Calculated properties

When Y8P4S3 (space group C2/m) is calculated with r2SCAN, the interband ε2 (3 eV) is 5.2 and the interband ε2 (5 eV) is 6.8.
When Ca2GeTe4 (space group Pnma) is calculated with r²SCAN+SOC, the valence spin splitting is 0.00 meV, the valence spin splitting coefficient α is 0.00 eV Å, the conduction spin splitting is 0.00 meV and the conduction spin splitting coefficient α is 0.00 eV Å.
When Sc3Mn3Ge2Si (space group P-62m) is calculated with r2SCAN, the nearest neighbours (Mn–Si) is 2.52 Å, the nearest neighbours (Mn–Ge) is 2.61 Å and the nearest neighbours (Sc–Si) is 2.79 Å.
We ran r2SCAN on Y4RuCd (space group F-43m) and found that its formation energy is -0.33 eV per atom.
When Na5NpTe4 (space group Immm) is calculated with r²SCAN+rVV10, the electron mass (along b) is 17 m_e and the electron mass (along a) is 36 m_e.
We ran r²SCAN+rVV10 on Ba5LaSe6 (space group C2/m) and found that its elastic constant (C46) is 14.5 GPa.
When IrAu3Zn4 (space group P4/mmm) is calculated with r2SCAN, the colour CIELAB (L*) is 86, the colour CIELAB (a*) is 1, the colour CIELAB (b*) is 9 and the colour CIELAB (C*) is 9.
When Nb3As (space group P4_2/n) is calculated with r2SCAN, the resistivity times mean free path along worst axis is 31.3 ×10⁻¹⁶ Ω m².